Calculated properties

| compound | space group | method | unscreened Drude plasma energy [eV] | minimum unscreened plasma energy over polarizations [eV] | lowest plasmon excitation energy [eV] | α<sub>s</sub> (opaque sample) [%] | VLT (10 nm film) [%] | hyperbolic window width [eV] |
|---|---|---|---|---|---|---|---|---|
| CsEuS2 | R-3m | r2SCAN+rVV10 | 1.16 | 0.36 | 18.41 | 84 | 85 | 0.12 |